Calculated properties

According to ωB97M-V/SMD//B3LYP-D4, H3PO4-mediated Ge–S bond scission in the GeS2 model cluster GeH2(OH)-SGeH3 in water (3 further explicit waters, etchant at 1 mol/L, direct path with no adduct) (remark: this method missed its lab check) has a gas-phase electronic energy component of the Gibbs free energy of activation at 25 °C of -50.9 kJ/mol, a continuum solvation term of the activation Gibbs energy ΔG‡ at 25 °C of 82.5 kJ/mol, a ZPE part of the Gibbs barrier (25 °C) of -3.3 kJ/mol, a thermal correction to ΔH‡ at 25 °C (ZPE not included) of -2.4 kJ/mol and an activation entropy term −TΔS‡ at 25 °C of 60.4 kJ/mol.

At the ωB97M-V/SMD//B3LYP-D4 level, the aqueous cleavage of the In-O bond of In(OH)2(H2O)-OZn(OH)(H2O)2 (a cluster model of an oxide of In, Ga, Zn or Sn, such as IGZO or ITO) by H2O2 (keeping its O-O bond) (3 further explicit waters, etchant at 1 mol/L, a path on which the metal first binds the new group) (remark: this method missed its lab check; the metal has fewer neighbors than in many solids, so may react far more easily than its film; the metal may hold too few waters; ωB97M-V's barriers on metals are below measured ones; forms with a further bridge, which can be much lower, were left out) shows a gas-phase electronic energy component of the Gibbs free energy of activation at 25 °C of 48.2 kJ/mol, a continuum solvation term of the activation Gibbs energy ΔG‡ at 25 °C of -1.4 kJ/mol, a ZPE part of the Gibbs barrier (25 °C) of -3.0 kJ/mol, a thermal correction to ΔH‡ at 25 °C (ZPE not included) of -0.2 kJ/mol and an activation entropy term −TΔS‡ at 25 °C of -0.7 kJ/mol.

At the ωB97M-V/SMD//B3LYP-D4 level, the aqueous cleavage of the B-O bond of B(OH)2-OSi(OH)3 (a cluster model of borosilicate glass) by OH⁻ with N(CH3)4⁺ (3 further explicit waters, etchant at 1 mol/L, its parts already together, associative path) (remark: this method missed its lab check) shows a gas-phase electronic energy component of the Gibbs free energy of activation at 25 °C of 80.3 kJ/mol, a continuum solvation term of the activation Gibbs energy ΔG‡ at 25 °C of -39.3 kJ/mol, a ZPE part of the Gibbs barrier (25 °C) of -4.1 kJ/mol, a thermal correction to ΔH‡ at 25 °C (ZPE not included) of 1.2 kJ/mol and an activation entropy term −TΔS‡ at 25 °C of -2.5 kJ/mol.

According to ωB97M-V/SMD//B3LYP-D4, the ethylenediamine-mediated aqueous-phase reaction of H2O with the silicon cluster model Si(SiH3)2(OH)-SiH3 that breaks the Si–Si bond (3 further explicit waters, etchant at 1 mol/L, associative path) (remark: this method missed its lab check) has a gas-phase electronic energy component of the Gibbs free energy of activation at 25 °C of 51.9 kJ/mol, a continuum solvation term of the activation Gibbs energy ΔG‡ at 25 °C of -66.6 kJ/mol, a ZPE part of the Gibbs barrier (25 °C) of 2.9 kJ/mol, a thermal correction to ΔH‡ at 25 °C (ZPE not included) of -1.4 kJ/mol and an activation entropy term −TΔS‡ at 25 °C of 57.8 kJ/mol.

At the ωB97M-V/SMD//B3LYP-D4 level, the GeH2(SiH3)-SiH3 + Cl2 reaction in water (Ge–Si bond oxidation, cluster model of SiGe) (3 further explicit waters, etchant at 1 mol/L, one-step oxidation) (remark: this method missed its lab check; ωB97M-V's barriers for Ge and SiGe are far above those from measured etch rates) shows a gas-phase electronic energy component of the Gibbs free energy of activation at 25 °C of 72.9 kJ/mol, a continuum solvation term of the activation Gibbs energy ΔG‡ at 25 °C of -26.6 kJ/mol, a ZPE part of the Gibbs barrier (25 °C) of 5.4 kJ/mol, a thermal correction to ΔH‡ at 25 °C (ZPE not included) of 1.6 kJ/mol and an activation entropy term −TΔS‡ at 25 °C of 50.5 kJ/mol.

At the ωB97M-V/SMD//B3LYP-D4 level, the aqueous cleavage of the Si-O bond of Si(OSiH3)2(OH)-OSiH3 (a cluster model of SiO2) by H2F3⁻ (3 further explicit waters, etchant at 1 mol/L, associative path) (remark: this method missed its lab check) shows a gas-phase electronic energy component of the Gibbs free energy of activation at 25 °C of -78.7 kJ/mol, a continuum solvation term of the activation Gibbs energy ΔG‡ at 25 °C of 45.5 kJ/mol, a ZPE part of the Gibbs barrier (25 °C) of 12.1 kJ/mol, a thermal correction to ΔH‡ at 25 °C (ZPE not included) of -3.2 kJ/mol and an activation entropy term −TΔS‡ at 25 °C of 68.2 kJ/mol.

At the ωB97M-V/SMD//B3LYP-D4 level, the aqueous B(OH)2-OB(OH)2 + OH⁻ reaction (B–O cleavage, B2O3 cluster model) (3 further explicit waters, etchant at 1 mol/L, associative path) (remark: this method missed its lab check) shows a gas-phase electronic energy component of the Gibbs free energy of activation at 25 °C of 63.2 kJ/mol, a continuum solvation term of the activation Gibbs energy ΔG‡ at 25 °C of -14.5 kJ/mol, a ZPE part of the Gibbs barrier (25 °C) of -5.3 kJ/mol, a thermal correction to ΔH‡ at 25 °C (ZPE not included) of -0.5 kJ/mol and an activation entropy term −TΔS‡ at 25 °C of 0.5 kJ/mol.

At the ωB97M-V/SMD//B3LYP-D4 level, the aqueous cleavage of the In-O bond of In(OH)2(H2O)-OIn(OH)2(H2O) (a cluster model of In2O3) by oxalic acid (3 further explicit waters, etchant at 1 mol/L, a path on which the metal first binds the new group) (remark: this method missed its lab check; rough, as its top isn't a saddle; the metal has fewer neighbors than in many solids, so may react far more easily than its film; the metal may hold too few waters; ωB97M-V's barriers on metals are below measured ones; forms with a further bridge, which can be much lower, were left out) shows a gas-phase electronic energy component of the Gibbs free energy of activation at 25 °C of 35.6 kJ/mol, a continuum solvation term of the activation Gibbs energy ΔG‡ at 25 °C of 17.0 kJ/mol, a ZPE part of the Gibbs barrier (25 °C) of 0.4 kJ/mol, a thermal correction to ΔH‡ at 25 °C (ZPE not included) of -2.2 kJ/mol and an activation entropy term −TΔS‡ at 25 °C of 3.9 kJ/mol.

At the ωB97M-V/SMD//B3LYP-D4 level, the hydrolysis of the Si–H bond of the silicon cluster model Si(SiH3)2F-H in water (3 further explicit waters, in pure water, associative path) (remark: this method missed its lab check) shows a gas-phase electronic energy component of the Gibbs free energy of activation at 25 °C of 61.8 kJ/mol, a continuum solvation term of the activation Gibbs energy ΔG‡ at 25 °C of -22.2 kJ/mol, a ZPE part of the Gibbs barrier (25 °C) of -6.6 kJ/mol, a thermal correction to ΔH‡ at 25 °C (ZPE not included) of -0.7 kJ/mol and an activation entropy term −TΔS‡ at 25 °C of 43.4 kJ/mol.

At the ωB97M-V/SMD//B3LYP-D4 level, Si-Si bond cleavage in Si(SiH3)2(OH)-SiH3 (a cluster model of silicon) by NH3 in aqueous solution (3 further explicit waters, etchant at 1 mol/L, direct path with no adduct) (remark: this method missed its lab check) shows a gas-phase electronic energy component of the Gibbs free energy of activation at 25 °C of 104.6 kJ/mol, a continuum solvation term of the activation Gibbs energy ΔG‡ at 25 °C of -58.6 kJ/mol, a ZPE part of the Gibbs barrier (25 °C) of 11.2 kJ/mol, a thermal correction to ΔH‡ at 25 °C (ZPE not included) of -5.1 kJ/mol and an activation entropy term −TΔS‡ at 25 °C of 65.5 kJ/mol.

At the ωB97M-V/SMD//B3LYP-D4 level, Si–Ge bond scission in aqueous Si(GeH3)(OH)2-GeH3, a molecular model of SiGe, by H2O with the aid of NH3 (3 further explicit waters, etchant at 1 mol/L, associative path) (remark: this method missed its lab check; ωB97M-V's barriers for Ge and SiGe are far above those from measured etch rates) shows a gas-phase electronic energy component of the Gibbs free energy of activation at 25 °C of -60.4 kJ/mol, a continuum solvation term of the activation Gibbs energy ΔG‡ at 25 °C of 51.2 kJ/mol, a ZPE part of the Gibbs barrier (25 °C) of 11.1 kJ/mol, a thermal correction to ΔH‡ at 25 °C (ZPE not included) of -0.1 kJ/mol and an activation entropy term −TΔS‡ at 25 °C of 55.3 kJ/mol.

At the ωB97M-V/SMD//B3LYP-D4 level, the aqueous cleavage of the Ge-Ge bond of GeH(OH)2-GeH3 (a cluster model of germanium) by OH⁻ (3 further explicit waters, etchant at 1 mol/L, associative path) (remark: this method missed its lab check; ωB97M-V's barriers for Ge and SiGe are far above those from measured etch rates) shows a gas-phase electronic energy component of the Gibbs free energy of activation at 25 °C of -79.3 kJ/mol, a continuum solvation term of the activation Gibbs energy ΔG‡ at 25 °C of 93.3 kJ/mol, a ZPE part of the Gibbs barrier (25 °C) of 2.1 kJ/mol, a thermal correction to ΔH‡ at 25 °C (ZPE not included) of -4.4 kJ/mol and an activation entropy term −TΔS‡ at 25 °C of 63.2 kJ/mol.